{"formula": "ordered Mg0.5Cd0.25Zn0.25S", "sg": "Pm", "xc": "MACE-MPA-0 (machine-learned potential)", "bulk modulus K [GPa]": 57}
{"formula": "PdAuSn8", "sg": "C222", "xc": "SevenNet-0 (machine-learned potential)", "bulk modulus K [GPa]": 49}
{"formula": "FeCoTe2", "sg": "P-4m2", "xc": "DFT-LDA", "bulk modulus K [GPa]": 51}
{"formula": "LuScNi2Sb2", "sg": "R3m", "xc": "DFT (PBEsol)", "bulk modulus K [GPa]": 111}
{"formula": "Mn4S5O3", "sg": "Pm", "xc": "PET-OMat-S (machine-learned potential)", "remark": "not the ground state", "bulk modulus K [GPa]": 45}
{"formula": "ordered In0.5Ga0.5Sb", "sg": "Cm", "xc": "PET-OMat-S (machine-learned potential)", "bulk modulus K [GPa]": 45}
{"formula": "ZrTiCl8", "sg": "P2", "xc": "PBE+D3(BJ)", "bulk modulus K [GPa]": 13}
{"formula": "Fe3Mo", "sg": "Fm-3m", "xc": "EAM (force field)", "bulk modulus K [GPa]": 208}
{"formula": "ordered GaIn0.5Al0.5O3", "sg": "Cm", "xc": "MACE-MPA-0 (machine-learned potential)", "bulk modulus K [GPa]": 141}
{"formula": "WGeSi", "sg": "I4mm", "xc": "DFT (PBE)", "bulk modulus K [GPa]": 196}
{"formula": "Ti6CN5", "sg": "C2/m", "xc": "PET-OMat-S (machine-learned potential)", "bulk modulus K [GPa]": 269}
{"formula": "CoAl6", "sg": "C2/m", "xc": "MEAM (force field)", "bulk modulus K [GPa]": 101}